First-principles data

Calculations on a Zn atom (bonded to 4 O; 3.60 Å from the defect) at an O vacancy holding two H (charge +2; as one H on metal and a hydroxyl; the missing O was bonded to 2 In and 2 Zn; nearest metals In at 1.9 Å, In at 2.1 Å, Zn at 2.4 Å, Zn at 3.1 Å and Ga at 3.6 Å) in a-InGaZnO₄ (low density, 5.53 g/cc) with HSE06 on r²SCAN geometries (remark: such values missed their lab check; a learned potential made the glass) yield a quadrupole coupling C_Q of ⁶⁷Zn of 35.6 MHz.